| Crystal | Case | Theory | Remark | Segregation energy from substitutional solution in bulk ruthenium (negative when the solute is bound) [eV] |
|---|---|---|---|---|
| Re solute at the (10-11)[1-210] symmetrical tilt grain boundary in hcp Ru | replacing Ru at the most compressed boundary site, coverage of one solute atom per 0.66 nm² | r2SCAN | this method missed its lab check | 0.04 |